DFT results

## Br12 Na1 Sc6 Si1 [R-3]
DFT-r2SCAN results
formation energy: -1.76 eV per atom

## Ni9Al6Si10 [Imm2]
DFT-PBEsol results
volume: 13.1 Å³ per atom

## C14 FeBe2 [P63/mmc]
DFT-r2SCAN results
formation energy: -0.23 eV per atom

## As1 Ni6 Se2 [P-62m]
DFT-PBEsol results
density: 8.68 g/cm³
energy above competing phases: 140 meV/atom
states at Fermi level: 0.82 per eV per atom